Q: What does DFT-r2SCAN give for Y4Co4InGa (C2) (spins ferromagnetic)?
A: The electronic DOS in a window of about ±0.2 eV centered on the Fermi energy is 0.737 states/eV per atom, the degree of spin polarisation around E<sub>F</sub> is -19.82 % and the largest atomic spin magnetic moment is 1.015 Bohr magnetons.

Task: estimate the DFT-r2SCAN result for TiCr3C2N2 (C2/m).
Answer: electronic DOS in a window of about ±0.2 eV centered on the Fermi energy 0.398 states/eV per atom

Q: What does HLE17 give for LaRu<sub>2</sub>GeSi (I4mm) (+0.75% biaxial strain in the (001) plane)?
A: The electronic DOS in a window of about ±0.2 eV centered on the Fermi energy is 0.540 states/eV per atom.

Task: estimate the DFT-HSE06 result for TiMo<sub>2</sub>Al<sub>2</sub> (P4/mbm) (-1.2% biaxial strain in the (110) plane).
Answer: electronic DOS in a window of about ±0.2 eV centered on the Fermi energy 0.161 states/eV per atom, energy difference ΔE with respect to the unstrained lattice 5.753 meV per atom and mean in-plane stress σ<sub>∥</sub> (positive = tensile) -5.044 GPa